Calculated properties

Crystal, Symmetry, Theory, Lightness in the CIE L*a*b* color space, a* (CIELAB colour), CIELAB b*, Chroma C*
Ag2CuIn, I-4m2, r²SCAN, 85, 3, 5, 6
tetragonal Sc4Mg3Hf, P4/mmm, r²SCAN, 78, 2, 3, 3
RhPtIn4, P4/mmm, r²SCAN, 78, 10, 12, 16
cubic SrLaAuIn, F-43m, r²SCAN, 84, -8, 11, 14
tetragonal TiTaNb2, P4/mmm, r²SCAN, 73, 8, -3, 9
cubic Y2InTe4, Fd-3m, r2SCAN+rVV10, 62, 1, -10, 10
NbRh4Pt4, I4/mmm, r²SCAN, 85, 2, -3, 4
tetragonal Sr2Au4Sn3Ge, P-4m2, r²SCAN, 79, 0.00, 9, 9